According to DFT (r2SCAN), Mn2TiSe4 (manganese titanium selenide) (Cm) has an elongation of the equilibrium crystal habit of 1.15, an equilibrium crystal shape (ECS) flatness of 1.322, an area fraction of the dominant facet family in the Wulff shape of 42 %, a weighted surface energy γ̄ (Wulff shape) of 0.35 J m-2, an E_form (5 nm NP) of -0.981 eV atom⁻¹ and a sphericity of the equilibrium crystal shape of 0.84.
At the DFT (r2SCAN) level, Mn2Co3Si (manganese cobalt silicide) (Cmmm) shows a cell volume per atom of 11.2 A^3/atom.
According to the study of doping limits (r2SCAN, against HSE06's band edges), Rb2Zn3S4 (rubidium zinc sulfide) (Ibam) has an n-type doping limit below the conduction band minimum of 0.74 eV and a lowest Fermi level attainable by p-type doping, referenced to the VBM of 0.55 eV.
At the r2SCAN+rVV10 level, CdBiAs (cadmium bismuth arsenide) (C2/m) shows an elongation of the equilibrium crystal habit of 1.07, an equilibrium crystal shape (ECS) flatness of 1.046, an area fraction of the dominant facet family in the Wulff shape of 30 %, a weighted surface energy γ̄ (Wulff shape) of 0.49 J m-2, an E_form (5 nm NP) of 0.150 eV atom⁻¹ and a sphericity of the equilibrium crystal shape of 0.92.
At the G0W0 from r2SCAN level, Hf2(CN2)N2 (P-3m1) (start: r²SCAN) shows a smallest direct energy gap from single-shot GW with r²SCAN orbitals and eigenvalues of 4.05 eV and a lowest direct bandgap relative to the fundamental bandgap (one-shot GW from r2SCAN) of 0.29 eV.
According to DFT (r2SCAN), the (130) facet of Nb3GaC (niobium gallium carbide) (Cmcm) has a specific surface energy of 2.18 J m-2.
According to DFT (r2SCAN), Li2Zn2TeO6 (110) (C2/m) has an adsorption energy of the undissociated H2 molecule with the r²SCAN meta-GGA of -0.10 eV.
According to DFT (r2SCAN), Ca16IrSi7O32 (Cm) has a formation energy from the elements of -3.15 eV atom⁻¹.
According to r2SCAN+rVV10, AlTi2O5 (Cmcm) has a formation energy from the elements of -3.31 eV atom⁻¹.
At the DFT (r2SCAN) level, Y4Pt3Si (yttrium platinum silicide) (Pm) shows a G of 39 GPa and an E-modulus of 104 GPa.
At the DFT (r2SCAN) level, Sc3Ru4Al (Im-3m) shows a formation energy from the elements of -0.59 eV atom⁻¹.
At the DFT (r2SCAN) level, the (221) facet of Pd3Sb (palladium antimonide) (Pmma) shows a vacuum work function of 4.74 eV.